DFT results

formula  system  theory  remark  result
amorphous SiO2 with 4.1×10¹⁴ OH/cm²  reaction O-H* + HfCl4 → O-HfCl3* + HCl at a full inhibitor layer of CF3COOH (bound by CF3COOH + OH* → C2O2F3* + H2O; 3.4 per nm²), 1.45 nm² slab cell, gas phase at 10 Pa  transition-state theory on ωB97M-V//r2SCAN+rVV10  not checked against measurements; one patch of a glass that a learned potential made; the slab has a lower form; with estimated vibrations  k_B T² d ln k/dT for the reaction from the adsorbed state at 250 °C 1.26 eV; log10(k/s⁻¹) from the adsorbed state at 250 °C 0.9; log10 of the rate constant of the reverse reaction in s⁻¹ at 250 °C 11.9; log10 of the reactive sticking coefficient at 250 °C -9.6
amorphous Si3N4 with 4.3 NH2 and 4.3 NH per nm²  reaction N-H* + Mo(NtBu)2(NMe2)2 → N-Mo(NtBu)2(NMe2)* + HNMe2 (Mo(NtBu)2(NMe2)2 = bis(tert-butylimido)bis(dimethylamido)molybdenum) at a full inhibitor layer of acetylacetone (enol) (bound by Hacac + NH2* → C5H7O2* + NH3; 3.4 per nm²), less one molecule per cell,, 1.16 nm² cell, gas at 10 Pa  transition-state theory on HSE06-D3(BJ)//r2SCAN+rVV10  not checked against measurements; crowded by its periodic images; from a constrained structure, not a true saddle; its edge-sharing tetrahedra may be unusually reactive; one patch of a glass that a learned potential made; the slab has a lower form; with estimated vibrations  k_B T² d ln k/dT for the reaction from the adsorbed state at 250 °C 3.43 eV; log10(k/s⁻¹) from the adsorbed state at 250 °C -22.4
bare Ru(0001) slab  reaction [C4H10O3P]H* + HfCl4 → [C4H10O3P]HfCl3* + HCl at a full inhibitor layer of butylphosphonic acid (bound by BuPO3H2 → PC4H10O3* + ½ H2; 5.7 per nm²), 1.57 nm² slab cell, gas phase at 10 Pa  transition-state theory on r2SCAN+rVV10  not checked against measurements; a higher saddle may lie on the way; an unconfirmed saddle; the reference layer relaxed to a lower form; with estimated vibrations  k_B T² d ln k/dT for the reaction from the adsorbed state at 250 °C 1.57 eV; log10 of the pre-exponential factor for the reaction from the adsorbed state in s⁻¹ at 250 °C 12.0; log10(k/s⁻¹) from the adsorbed state at 250 °C -3.1; log10 of the reactive sticking coefficient at 250 °C -18.3
amorphous Al2O3 with 7.2×10¹⁴ OH/cm²  reaction [C2H5O]* + Ru(tmm)(CO)3 → [C2H5O]Ru(tmm)(CO)2* + CO (Ru(tmm)(CO)3 = tricarbonyl(trimethylenemethane)ruthenium) at a full inhibitor layer of ethanol (bound by EtOH + OH* → C2H5O* + H2O; 5.4 per nm²), less one molecule per cell,, 1.11 nm² slab cell, gas phase at 10 Pa  transition-state theory on r2SCAN+rVV10  not checked against measurements; a spectator ligand has slipped on or left its metal; from a constrained structure, not a true saddle; one patch of a glass that a learned potential made; the slab has a lower form; the true top may be higher; with estimated vibrations  k_B T² d ln k/dT for the reaction from the adsorbed state at 250 °C 2.39 eV; log10 of the pre-exponential factor for the reaction from the adsorbed state in s⁻¹ at 250 °C 13.1; log10(k/s⁻¹) from the adsorbed state at 250 °C -9.9; log10 of the reactive sticking coefficient at 250 °C -21.3
amorphous HfO2 with 6.7×10¹⁴ OH/cm²  reaction O-H* + HfCp(NMe2)3 → O-Hf(C5H5)(NMe2)2* + HNMe2 (HfCp(NMe2)3 = (cyclopentadienyl)tris(dimethylamido)hafnium) at a full inhibitor layer of butanethiol (bound by BuSH + OH* → C4H9S* + H2O; 3.3 per nm²), less one molecule per cell,, 1.19 nm² slab cell, gas phase at 10 Pa  transition-state theory on rev-vdW-DF2//r2SCAN+rVV10  not checked against measurements; an unconfirmed saddle; one patch of a glass that a learned potential made; with estimated vibrations  k_B T² d ln k/dT for the reaction from the adsorbed state at 250 °C 0.14 eV; log10(k/s⁻¹) from the adsorbed state at 250 °C 10.1; log10 of the reactive sticking coefficient at 250 °C -4.8
bare W(110) slab  reaction [C2H3O2]* + AlMe2(OiPr) → Me* + [C2H3O2]AlMe(OiPr)* (AlMe2(OiPr) = isopropoxodimethylaluminium) at a full inhibitor layer of acetic acid (bound by AcOH → C2H3O2* + ½ H2; 7.4 per nm²), 1.48 nm² slab cell, gas phase at 10 Pa  transition-state theory on rev-vdW-DF2//r2SCAN+rVV10  not checked against measurements; a higher saddle may lie on the way; from a constrained structure, not a true saddle; with estimated vibrations  k_B T² d ln k/dT for the reaction from the adsorbed state at 250 °C 2.09 eV; log10(k/s⁻¹) from the adsorbed state at 250 °C -7.1; log10 of the rate constant of the reverse reaction in s⁻¹ at 250 °C 10.9; log10(r_fwd / s⁻¹) per site at 250 °C, reverse reaction neglected -10.5